We ran r²SCAN on the (01-12) face of In3GaO6 (R3, no. 146) and found that its surface energy σ is 1.35 J/m^2.
When NiZr3Te6 (P-31m, no. 162) is calculated with r²SCAN, the mean atomic volume is 27.0 Å³/atom.